Calculated properties

According to HSE06, on the structure from r²SCAN, of the electrons alone, Ba2ScSbO6 (Fm-3m) has a refractive index in HSE06 of 1.999 and a birefringence in HSE06 of 0.000. At the PBEsol level, antiperovskite InLa<sub>3</sub>N (Pm-3m) shows a resistivity at 300 K of 33.3 μΩ cm. According to r2SCAN, CaPtSi (P213) has a shear modulus of 23 GPa and a Young's modulus of 64 GPa. According to HSE06, Ba<sub>2</sub>BiCl (R-3m) has a theoretical least direct gap of 1.43 eV.